DFT results

La5NiTe2 (100) surface [#55], 12.1 Å slab by DFT-HSE06 (remark: doubtful: it includes the strain energy of another functional's geometry) => surface energy 0.6 J/m^2
MgTaRuCo [#216], V_Ta⁰, 32-atom supercell by PBEsol+DMFT => largest long-lived d-shell local moment in the paramagnetic state 0.198 μ_B, largest unscreened (instantaneous) d-shell local moment 1.421 μ_B
Ga6P4SbAs [#21], P_Ga⁰ (next to 4 P), 48-atom supercell by DFT-HSE06 => mean radial displacement of the defect's first coordination shell (positive outward) 0.050 Å, maximum change in position of a host atom 0.104 Å
Cs2TeO2F4 [#12] by DFT-PBEsol => cell volume per atom 19 Å^3/atom
HfTiSnS6 [#8] by r2SCAN0 => energy at which optical absorption first reaches 10 per micrometre 2.986 eV, optical reflectance for 589 nm light 24.68 %, n(589 nm) 2.974, optical extinction coefficient at a wavelength of 589 nm 0.000, n(193 nm) 2.262, optical extinction coefficient at a wavelength of 193 nm 1.487
TiCo2Ni3Al4 [#99] by BLYP => density of states N(E) averaged over approximately E_F ± 0.4 eV 0.705 states/eV per atom
Pb3Zn2S2Te3 [#8], Pb_Te⁰ (site 3 of 3), 30-atom cell, chemical potentials of the pure elements by DFT (LDA) (remark: doubtful: it includes the strain energy of another functional's geometry) => E_form 1.9 eV
RuRh3Co2 (11-20) surface [#156], 4.0 Å slab by DFT-r2SCAN => mean nearest-neighbor separation 2.464 Å, extent of the slab's atomic coordinates along the surface normal 2.642 Å, minimum atomic pair distance r_min 2.283 Å
La5Ga2 [#72] by MACE-MPA-0 (machine-learned potential) => ΔE_f -0.3 eV per atom
HfZr2Ti3Sn3 [#38] by r2SCAN+SOC => density of states N(E) averaged over approximately E_F ± 0.4 eV 0.669 states/eV per atom, mixing enthalpy with respect to P-62m ZrTiSn and P-62m HfTiSn 0.350 meV atom⁻¹
CoAgCu6 [P4/mmm], neutral Co vacancy, 32-atom cell by PBEsol+DMFT => largest long-lived d-shell local moment in the paramagnetic state 1.446 μ_B, largest unscreened (instantaneous) d-shell local moment 1.754 μ_B
ordered Sn0.8Ge0.2Se [#79] by MACE-MPA-0 (machine-learned potential) => frequency of the lowest Γ-point optical mode (negative values denote imaginary frequencies) 13.89 1/cm
HfTa4Nb2C7 [C2/m], neutral Ta vacancy (site 2 of 2), 28-atom cell, from the pure elements by DFT-r2SCAN => E_form 4.4 eV
Y2TeSe [P4mm], I substituting for Te, 1 in 8 by r2SCAN+SOC (remark: doubtful: it includes the strain energy of another functional's geometry) => substitutional energy 1.2 eV
AlB2-type TaB2 [#191] by r2SCAN+SOC => density of states N(E) averaged over approximately E_F ± 0.2 eV 0.324 states/eV per atom, average band velocity magnitude at E_F 8.849 10⁵ m/s
Ca3Cu7Ga2 [#12], V_Cu⁰ (7-fold site), 36-atom cell, chemical potentials of the pure elements by DFT-PBEsol => E_form 0.9 eV